DFT results

HSE06 ΔSCF on r2SCAN geometries gives a Zn atom (neighbours O at 1.84, 1.86 and 1.89 Å; nearest metal Zn at 2.71 Å; 2.8 Å from the defect) at an O vacancy (charge +2; the missing O was bonded to 1 Ga and 2 Zn; nearest metals Ga at 2.5 Å, Zn at 2.8 Å, Zn at 2.9 Å, In at 3.0 Å and Ga at 3.7 Å) in amorphous InGaZnO<sub>4</sub> with a low mass density of 4.75 g cm⁻³ (remark: not checked against measurements; a learned potential made the glass; without the cell's charged background, about 0.2 eV higher per unit of positive charge) a Zn 2p chemical shift in binding energy, referenced to the average of all Zn sites in the defect-free film of 0.98 eV.